Computed values

## GaN, (B_Ga–Be_i) defect complex, charge +1, spin 1/2, about Cs symmetry, nucleus: Ga with 4 N at 1.93 to 1.95 Å, 4.81 Å from the atom with the most spin, mean of 2 alike
HSE06 results
remark: this charge is never the stable one; the isotropic part lacks core polarization
principal ⁶⁹Ga hyperfine value (smallest in size): 44.5 MHz
principal ⁶⁹Ga hyperfine value (middle in size): 44.5 MHz
principal ⁶⁹Ga hyperfine value (largest in size): 51.1 MHz